formula & symmetry & system & functional & remark & result \\
\hline
tetragonal Fe2NiW & I-4m2 & (100) slab, d_slab = 3.6 Å & r²SCAN & - & density of states within about 0.2 eV of the Fermi level 0.800 states/eV per atom; spin polarisation near the Fermi level -38.03 %; largest spin moment on one atom 3.110 μB \\
hexagonal GaMgPd & P-62m & (10-10) slab, d_slab = 21.3 Å & r²SCAN & - & density of states within about 0.2 eV of the Fermi level 0.325 states/eV per atom \\
iron diboride & - & (10-10)-oriented film, ~10 Å thick, outermost Fe replaced by Co & LDA & - & density of states within about 0.2 eV of the Fermi level 0.486 states/eV per atom \\
tetragonal CuPdV3 & I4mm & (110) slab, d_slab = 8.5 Å & HSE06 & - & density of states within about 0.2 eV of the Fermi level 0.604 states/eV per atom \\
hexagonal C8La & P6/mmm & (10-11) slab, d_slab = 9.5 Å & r2SCAN+D3(BJ) & - & density of states within about 0.2 eV of the Fermi level 0.237 states/eV per atom \\
Ba5CaMg4 & P4/mmm & (101) surface, 12.7 Å film & MS0 & doubtful & density of states within about 0.2 eV of the Fermi level 1.134 states/eV per atom \\
Y6Zn5Al & Cmmm & (010) surface, 7.5 Å film & r²SCAN & - & density of states within about 0.2 eV of the Fermi level 0.758 states/eV per atom \\
Sc3Ir2Ni & P4/mmm & (101) surface, 6.0 Å film & GGA-PBEsol & - & density of states within about 0.2 eV of the Fermi level 0.591 states/eV per atom \\
hcp calcium & - & - & GGA-PBEsol & - & density of states within about 0.2 eV of the Fermi level 1.331 states/eV per atom; mean Fermi velocity 3.117 10⁵ m/s \\
tetragonal La4Sr & I4/mmm & (110) slab, d_slab = 7.8 Å & optB88-vdW & doubtful & density of states within about 0.2 eV of the Fermi level 1.524 states/eV per atom \\
Nb2Pt & - & (101)-oriented film, ~12 Å thick, outermost Nb replaced by V & HSE12s & - & density of states within about 0.2 eV of the Fermi level 0.637 states/eV per atom; spin polarisation near the Fermi level -2.42 %; largest spin moment on one atom 2.485 μB \\
tetragonal AgTi2 & I4/mmm & (101) slab, d_slab = 5.6 Å & GGA-PBEsol & - & density of states within about 0.2 eV of the Fermi level 1.511 states/eV per atom \\
hexagonal OSc2Zr & P63/mmc & (11-20) slab, d_slab = 7.9 Å & LDA & - & density of states within about 0.2 eV of the Fermi level 1.038 states/eV per atom \\
orthorhombic CV3 & Pmmn & - & HISS & - & density of states within about 0.2 eV of the Fermi level 0.347 states/eV per atom \\
yttrium disilicide & - & (110)-oriented film, ~8 Å thick, outermost Y replaced by Lu & GGA-PBEsol & - & density of states within about 0.2 eV of the Fermi level 0.450 states/eV per atom \\
Nb3Mo2Ru & - & (010) film, about 14 Å thick ({110} on the underlying cubic axes) & LDA & doubtful & density of states within about 0.2 eV of the Fermi level 0.731 states/eV per atom \\
hexagonal C2SSeTi4 & P-6m2 & - & r2SCAN+D3(BJ)-ATM & - & density of states within about 0.2 eV of the Fermi level 0.272 states/eV per atom \\
rhombohedral HfN2Y & R-3m & (11-20) slab, d_slab = 6.5 Å & GGA-PBEsol & - & density of states within about 0.2 eV of the Fermi level 0.499 states/eV per atom \\
CuInRhZr & - & (110)-oriented film, ~9 Å thick, outermost Cu replaced by Co & HSE06 & - & density of states within about 0.2 eV of the Fermi level 0.479 states/eV per atom \\
trigonal BaS3Sc2 & P-3m1 & (11-20) slab, d_slab = 5.7 Å & r2SCAN+SOC & - & density of states within about 0.2 eV of the Fermi level 0.443 states/eV per atom \\
hexagonal Ga2Mg6Mn & P-62m & (10-10) slab, d_slab = 6.9 Å & GGA-PBEsol & not the ground state & density of states within about 0.2 eV of the Fermi level 0.704 states/eV per atom; spin polarisation near the Fermi level -37.84 %; largest spin moment on one atom 3.495 μB \\
monoclinic HfS2Se2Ta & C2/m & two-dimensional crystal, 4 monolayers & rVV10 & - & density of states within about 0.2 eV of the Fermi level 0.419 states/eV per atom \\
orthorhombic CrEuO3 & - & (001) slab, d_slab = 8.0 Å & GGA-PBEsol & not the ground state; doubtful: a label or description may not fit the structure that was computed & density of states within about 0.2 eV of the Fermi level 1.192 states/eV per atom \\
tetragonal AlNNiO & P4/nmm & - & HSE06 & - & density of states within about 0.2 eV of the Fermi level 0.096 states/eV per atom \\
Fe4Pt2Pd3 & C2/m & - & LDA & - & density of states within about 0.2 eV of the Fermi level 0.814 states/eV per atom; spin polarisation near the Fermi level -54.58 %; largest spin moment on one atom 2.910 μB \\
hexagonal Al3Hf3Pd2Rh & P-62m & (10-10) slab, d_slab = 18.6 Å & HSE06 & - & density of states within about 0.2 eV of the Fermi level 0.446 states/eV per atom \\
orthorhombic C4FeSc3 & Immm & (010) slab, d_slab = 4.3 Å & r²SCAN & - & density of states within about 0.2 eV of the Fermi level 0.468 states/eV per atom; spin polarisation near the Fermi level 21.09 %; largest spin moment on one atom 1.115 μB \\
orthorhombic GaPdSc & Pnma & (001) slab, d_slab = 15.0 Å & GGA-PBEsol & - & density of states within about 0.2 eV of the Fermi level 0.730 states/eV per atom \\
monoclinic HfS2Se2V & Cm & two-dimensional crystal, number of layers: 1 & PBEsol+SOC & - & density of states within about 0.2 eV of the Fermi level 0.497 states/eV per atom; largest spin moment on one atom 1.164 μB; largest orbital moment on one atom, in size 0.023 μB \\
orthorhombic GeSnTe3 & Ima2 & (010) slab, d_slab = 12.6 Å & HSE12 & doubtful & density of states within about 0.2 eV of the Fermi level 0.213 states/eV per atom \\
orthorhombic AuBa2Cu & Amm2 & (010) slab, d_slab = 11.3 Å & LDA & doubtful & density of states within about 0.2 eV of the Fermi level 0.849 states/eV per atom \\
rhombohedral Ni4Pd3 & R3m & (11-20) slab, d_slab = 6.6 Å & GGA-PBEsol & - & density of states within about 0.2 eV of the Fermi level 1.709 states/eV per atom; spin polarisation near the Fermi level -70.12 %; largest spin moment on one atom 0.932 μB \\